HISS predicts that monoclinic C<sub>2</sub>H<sub>4</sub>O<sub>2</sub>SSe [Pc] has a calculated electronic band gap of 4.97 eV.
PBEsol predicts that orthorhombic In<sub>2</sub>Al<sub>2</sub>SbTe<sub>3</sub> [Imm2] has a calculated electronic band gap of 0.00 eV.